r2SCAN on HSE06 geometries run on HfZrO4 (Pc), C on O's site next to Mg on Hf's site, polar orthorhombic phase, Hf and Zr in alternate (001) planes, charge -1, spin 1/2, on the O site with 2 Hf and 1 Zr at a mean 2.11 Å, about C1 symmetry, nucleus: O with 2 Hf at 2.06 to 2.38 Å and 2 Zr at 2.14 to 2.18 Å, 2.51 Å from the atom with the most spin finished: quadrupole coupling eQVzz/h of ¹⁷O = -1.24 MHz, net spin on the atom (in its Voronoi cell) = 0.042 electrons